{"compound": "a-GaZnO (Ga:Zn = 1:5)", "system": "O atom (bonded to 4 Zn; 3.89 Å from the defect) at an O vacancy holding one H (charge -1; as H on metal; the missing O was bonded to 4 Zn; nearest metals Zn at 1.8 Å, Zn at 1.8 Å, Zn at 2.2 Å, Zn at 2.7 Å and Zn at 3.3 Å)", "method": "r²SCAN", "remark": "such values missed their lab check; a learned potential made the glass; metals trap two of the electrons, and in HSE06 such forms are almost never as stable as charge +1", "¹⁷O C_Q [MHz]": -2.87, "EFG asymmetry parameter η": 0.72}
{"compound": "bare Si(100) in the p(2×2) buckled-dimer reconstruction", "system": "surface Si atom (bonded to 3 Si, and to C of the adsorbate; 0.3 Å below the adsorbate-free surface's top heavy atom) beside reacted AlMe2(OiPr) (split into C4H10AlO (on Si) and CH3 (on Si)), coverage 0.85 per nm²", "method": "r2SCAN+rVV10", "remark": "other products may be lower", "shortest Si–Si bond length [Å]": 2.36, "Si-Si bond length (max) [Å]": 2.41, "surface–adsorbate Si–C bond length [Å]": 1.89}